At the HSE06 on r²SCAN geometries level, nitrogen on the carbon sublattice at the C core of a basal 30° Shockley partial in SiC (silicon carbide) in P63mc (4H polytype, Burgers vector 1/3⟨1-100⟩, line along ⟨11-20⟩, glide plane (0001), core structure: glide set, with its core atoms paired along the line, one defect per 12.3 Å of line) (remark: the same calculation in r2SCAN missed its lab check in Si) shows an E_b to the dislocation (E_b > 0 attractive), E_F − E_VBM = 0.46 eV of 0.43 eV and an E_b to the dislocation (E_b > 0 attractive), E_F − E_VBM = 2.39 eV of 2.80 eV. According to HSE06 on r²SCAN geometries, Mg on Ga's site at the As core of the perfect 60° dislocation in GaAs (gallium(III) arsenide) in F-43m (Burgers vector 1/2⟨110⟩, line along ⟨110⟩, glide plane (111), core structure: glide set, with a 5/7 ring and a single period, one defect per 16.0 Å of line) (remark: the same calculation in r2SCAN missed its lab check in Si; includes the potential of a charged line, which depends on the cell) has an E_b to the dislocation (E_b > 0 attractive), E_F − E_VBM = 0.17 eV of 1.44 eV and an E_b to the dislocation (E_b > 0 attractive), E_F − E_VBM = 1.08 eV of 0.71 eV.